First-principles data

rock-salt MgSe (space group Fm-3m), (110) surface, 7.8 Å film
functional: HSE
calculated direct band gap: 2.163 eV
lab value: bulk MgSe (zincblende, F-43m): band gap = 4.0 eV

TiNbO$_{4}$ (space group Cmmm, no. 65), (010) slab, 3.4 Å thick film
functional: GGA-PBE
surface energy γ: 0.92 J/m2

RbTlTe (space group Pnma, no. 62), (010) slab, 10.2 Å thick film
functional: GGA-PBEsol
calculated direct band gap: 1.309 eV

rhombohedral LaGaO$_{3}$, (11-20) slab, 8.3 Å thick film
functional: revPBE+D3(BJ)
electron affinity (EA): 3.05 eV

Al$_{2}$TeSe, freestanding sheet
functional: r²SCAN
a: 3.928 Å
nearest-neighbor distance averaged over all atoms: 2.553 Å
thickness between the outermost atoms: 4.968 Å
average distance between Se and its 3 nearest neighbours: 2.503 Å

HfTiN$_{2}$ (space group P4/mmm, no. 123), (110) slab, 4.3 Å thick film
functional: PET-MAD-S 1.6 (machine-learned potential)
surface energy γ: 1.49 J/m2

tetragonal BaFe$_{2}$As$_{2}$, (100) slab, 4.0 Å thick film
functional: GGA-PBE
remark: doubtful
nearest-neighbor distance averaged over all atoms: 2.479 Å
slab thickness between the outermost nuclei: 3.445 Å
shortest interatomic contact: 2.276 Å

Mo$_{2}$SeS$_{3}$ (space group Cm, no. 8), freestanding sheet, 2L
functional: HSE06@PBE
remark: doubtful
electron affinity (EA): 3.75 eV

4H-CdI$_{2}$, freestanding sheet, number of layers: 1
functional: PBE+D3(BJ)
nearest-neighbor distance averaged over all atoms: 3.002 Å
thickness between the outermost atoms: 3.475 Å
a: 4.241 Å

ilmenite-type ZnGeO$_{3}$ (space group R-3, no. 148), (11-20) slab, 7.5 Å thick film
functional: HSE06@PBE
calculated direct band gap: 3.700 eV

Cd$_{3}$HgZn$_{2}$S$_{6}$ (space group Cm, no. 8), $\mathrm{In_{Cd}}$ (site 2 of 3), substitution level 1/9
functional: GGA-PBE
calculated width of the largest electronic gap close to E$_{F}$: 0.809 eV
calculated gap between the highest occupied and lowest unoccupied levels: 0.000 eV

wolframite-type ScNbO$_{4}$ (space group P2/c, no. 13), (001) slab, 7.6 Å thick film
functional: MACE-MPA-0 (machine-learned potential)
surface energy γ: 1.17 J/m2

chalcopyrite CdSnAs$_{2}$, (110) slab, 4.3 Å thick film
functional: r²SCAN
surface energy γ: 0.48 J/m2

SnSi3 (space group R3), Ga substituting for Sn (site 3 of 3), 1 in 6
functional: AM05
remark: doubtful: it includes the strain energy of another functional's geometry
substitution energy E$_{sub}$: 0.07 eV

O3-NaRhO$_{2}$, $\mathrm{Pt_{Rh}}$, +0.75% (0001) epitaxial strain, dopant fraction 1/7
functional: BLYP
remark: doubtful: it includes the strain energy of another functional's geometry
substitution energy E$_{sub}$: 2.07 eV

C49 TiSi$_{2}$, (100) slab, 3.5 Å thick film
functional: GGA-PBEsol
surface energy γ: 2.36 J/m2